| crystal | space group | system | theory | remark | principal ⁹¹Zr hyperfine value (smallest in size) [MHz] | principal ⁹¹Zr hyperfine value (middle in size) [MHz] | principal ⁹¹Zr hyperfine value (largest in size) [MHz] |
|---|---|---|---|---|---|---|---|
| monoclinic ZrO2 | P21/c | Nb on Zr's site next to a vacancy of O, charge 0, spin 1/2, on the O site with 4 Zr at a mean 2.21 Å, about C1 symmetry, nucleus: Zr with 6 O at 2.04 to 2.25 Å, 3.46 Å from the atom with the most spin | hybrid DFT (HSE06) | hardly checked against measurements for such a metal; the isotropic part is numerically unsure by about 3 MHz; the isotropic part lacks core polarization | 5.61 | 8.26 | 8.46 |
| HfZrO4 | Pc | substitutional La impurity at the Hf site (LaHf), polar orthorhombic phase, Hf and Zr in alternate (001) planes, charge +1, spin 1, about C1 symmetry, nucleus: Zr with 7 O at 2.03 to 2.28 Å, 8.3 Å from the atom with the most spin | hybrid DFT (HSE06) | a lower, rearranged state exists; the defect's images may have set the spin's place; the isotropic part is numerically unsure by about 3 MHz; the isotropic part lacks core polarization | -4.35 | -4.45 | -12.7 |